formula; symmetry; system; method; critical temperature for superconductivity with p-type doping of 0.05 holes per atom [K]; Tc (anisotropic, 0.05 holes/atom) [K]; λ at 0.05 holes/atom; electron-phonon-coupling-weighted log-average phonon energy at a hole concentration of 0.05 per atom [meV]
CaGeTe2; Pm; carriers: holes, per-atom: 0.05; GGA-PBEsol; 4.3; 4.5; 1.22; 3.9